Calculated properties

crystal, space group, theory, result
SrPtSbAs, P-1, PET-OMAD-S (machine-learned potential), transverse acoustic velocity v_T in polycrystalline form 1.608 km s⁻¹; θ_D from elastic constants 187.2 K
Nb2MoIr, Fm-3m, GGA-PBEsol, volume 16.0 A^3/atom
CrPtF6, P-31c, MACE-MPA-0 (machine-learned potential), volume 13.0 A^3/atom
Sr2MgBi2, Cmc2_1, SevenNet-0 (machine-learned potential), formation energy from the elements -0.77 eV/atom